DFT results

| formula | symmetry | case | theory | remark | surface energy σ [J m⁻²] |
|---|---|---|---|---|---|
| cubic Ta$_{3}$Zn$_{2}$N | P4$_{1}$32 | (001) surface, 6.9 Å film | r2SCAN | - | 2.91 |
| tetragonal Ag$_{7}$Cu$_{3}$ | P4/mmm | (101) surface, 8.5 Å film | r2SCAN | - | 1.25 |
| Y4RuPt3 | P4/mmm | (110) surface, 7.3 Å film | PET-OMat-S (machine-learned potential) | - | 1.12 |
| Zr2ZnN | R-3m | (11-20) surface, 9.8 Å film | vdW-DF-cx | doubtful: it includes the strain energy of another functional's geometry | 2.30 |
| orthorhombic VTiSi$_{4}$ | F222 | (110) surface, 8.1 Å film | PBEsol | - | 2.61 |
| tetragonal Ag$_{2}$Cu$_{5}$ | I4/mmm | (100) surface, 6.9 Å film | r2SCAN | - | 1.48 |
| tetragonal PdZn$_{3}$ | I4/mmm | (100) surface, 9.2 Å film | HSE06 | doubtful: it includes the strain energy of another functional's geometry | 1.31 |
| Co2PtNi2Al5 | P4/mmm | (110) surface, 4.0 Å film | r²SCAN+rVV10 | - | 2.27 |
| cubic MgPtNiAl | F$\bar{4}$3m | (110) surface, 17.0 Å film | HSE03 | doubtful: it includes the strain energy of another functional's geometry | 1.29 |
| ScFeAl2 | P4/mmm | (110) surface, 4.1 Å film | HSE06 | doubtful: it includes the strain energy of another functional's geometry | 1.32 |
| monoclinic Sr$_{3}$Cu$_{2}$Sn$_{4}$ | C2/m | (110) surface, 8.5 Å film | BEEF-vdW | doubtful: it includes the strain energy of another functional's geometry | 0.66 |
| orthorhombic Y$_{2}$AgSe | Cmcm | (001) surface, 4.1 Å film | PET-OMat-S (machine-learned potential) | - | 0.94 |
| tetragonal Y$_{4}$ScCu$_{5}$ | P4/mmm | (110) surface, 9.6 Å film | r2SCAN | - | 1.19 |
| orthorhombic B$_{2}$NP | Pmn2$_{1}$ | (100) surface, 4.3 Å film | PBEsol | - | 0.97 |
| rhombohedral ordered Rb$_{0.5}$Na$_{0.5}$HgBr$_{3}$ | R$\bar{3}$ | (11$\bar{2}$0) surface, 7.1 Å film | HSE12s+SOC | doubtful: it includes the strain energy of another functional's geometry | 0.03 |
| tetragonal FePdP | P4/nmm | (100) surface, 10.8 Å film | SevenNet-l3i5 (machine-learned potential) | - | 1.53 |
| orthorhombic UWC$_{2}$ | Pnma | (001) surface, 16.5 Å film | SCAN+rVV10 | doubtful: it includes the strain energy of another functional's geometry | 3.48 |
| HfTa2Ge2 | P4/mbm | (101) surface, 12.5 Å film | r²SCAN+SOC | doubtful: it includes the strain energy of another functional's geometry | 2.38 |
| monoclinic RuAsSe | P2$_{1}$/c | (010) surface, 9.1 Å film | HSE06 | doubtful: it includes the strain energy of another functional's geometry | 1.23 |
| ScRhCu2 | I4/mmm | (100) surface, 7.3 Å film | PBEsol | - | 1.98 |
| corundum-type vanadium sesquioxide | - | (10$\bar{1}$1) surface, 6.0 Å film | PBEsol+SOC | doubtful: it includes the strain energy of another functional's geometry | 1.76 |
| monoclinic PtNiZn$_{3}$ | C2/c | (001) surface, 8.6 Å film | PBEsol | - | 1.41 |
| tetragonal SnSe (tin selenide) | I4/mmm | (110) surface, 12.1 Å film | PBEsol | - | 0.23 |
| tetragonal Fe$_{2}$Al | I4$_{1}$/amd | (001) surface, 16.7 Å film | PET-OMat-S (machine-learned potential) | - | 1.64 |
| orthorhombic ordered Mg$_{0.5}$Zn$_{0.5}$O | Pmma | (100) surface, 10.6 Å film | HSE06 | - | 0.82 |
| orthorhombic HfCoSi$_{2}$ | Cmcm | (001) surface, 7.8 Å film | PET-OMat-S (machine-learned potential) | - | 1.52 |
| tetragonal Sc$_{3}$PdO | I4/mcm | (100) surface, 9.0 Å film | PBEsol | - | 1.52 |
| BaMgAgGe2 | I-4m2 | (100) surface, 9.0 Å film | HSE06 | doubtful: it includes the strain energy of another functional's geometry | 0.87 |
| BaSrIn | F-43m | (110) surface, 5.8 Å film | PBEsol | - | 0.43 |
| KMnF4 | P21/c | (010) surface, 7.7 Å film | HSE06 | - | 0.27 |
| monoclinic Sc$_{3}$PdGe$_{3}$ | C2/m | (001) surface, 12.3 Å film | HISS | doubtful: it includes the strain energy of another functional's geometry | 1.37 |
| CsK4H5 | C2/m | (110) surface, 11.5 Å film | HSE06 | - | 0.28 |